First-principles data

AsTeSe$_{2}$ (P1, #1) / r²SCAN+rVV10 / volumetric mass density: 4.58 g/cm3 / decomposition energy ΔE$_{d}$ (compound minus competing phases): 66 meV atom⁻¹ / cohesive energy of the solid: 2.76 eV per atom